[HSE06] Hf4CN2 (I4/mmm): heat of formation = -1.3 eV per atom
[PBEsol] Mo4ZnC2P (P-6m2): heat of formation = -0.2 eV per atom